At the r²SCAN+rVV10 level, Y4PtTe3 (Cmmm) shows an atomic volume of 28.3 Å³/atom.